Calculated properties

| formula | symmetry | method | compression modulus [GPa] |
|---|---|---|---|
| cubic Mg2Ni6C | Fm-3m | DFT (r2SCAN) | 173 |
| trigonal Hf2Ru | P-3m1 | DFT (PBEsol) | 165 |